First-principles data

r2SCAN meta-GGA run on Mg₂ZnN₂ (#12), T/K = 300 finished: phonon frequency below which 50% of the heat is carried = 60 cm-1, phonon frequency below which 90% of the heat is carried = 278 cm-1
r2SCAN meta-GGA run on half-Heusler ErPtSb, T/K = 300 finished: phonon frequency below which 50% of the heat is carried = 56 cm-1, phonon frequency below which 90% of the heat is carried = 128 cm-1
r2SCAN+U run on CaLaCoNbO₆ (#7), T/K = 300 finished: phonon frequency below which 50% of the heat is carried = 53 cm-1, phonon frequency below which 90% of the heat is carried = 192 cm-1
r2SCAN meta-GGA run on ilmenite-type ZnSiO₃ (#148), T/K = 600 finished: phonon frequency below which 50% of the heat is carried = 94 cm-1, phonon frequency below which 90% of the heat is carried = 476 cm-1
r2SCAN meta-GGA run on Ca2Sn (Pnma), at 300 K finished: phonon frequency below which 50% of the heat is carried = 40 cm-1, phonon frequency below which 90% of the heat is carried = 110 cm-1
r2SCAN meta-GGA run on CuZn₂(PO₄)₂ (#2), T/K = 300 finished: phonon frequency below which 50% of the heat is carried = 61 cm-1, phonon frequency below which 90% of the heat is carried = 158 cm-1
r2SCAN+rVV10 run on Gd₂NBr₃ (#2), T/K = 300 finished: phonon frequency below which 50% of the heat is carried = 26 cm-1, phonon frequency below which 90% of the heat is carried = 440 cm-1
r2SCAN meta-GGA run on La₂MnAgAs₂O₂ (#115), T/K = 300 finished: phonon frequency below which 50% of the heat is carried = 58 cm-1, phonon frequency below which 90% of the heat is carried = 348 cm-1